DFT results

At the r2SCAN+rVV10 level, a free-standing slab model of the anatase (I41/amd) TiO2 (101) surface containing 4 cation layers (2×1 cell, with 2 × (O added as a peroxide) on each face per 39 Å² cell) (remark: not checked against measurements) shows a surface stress component parallel to the 7.55 Å lattice vector (positive = tensile) of 0.37 N/m, a transverse surface stress (90° to the 7.55 Å cell axis, tensile > 0) of -0.53 N/m and an absolute shear surface stress along the 7.55 Å lattice vector of 0.00 N/m.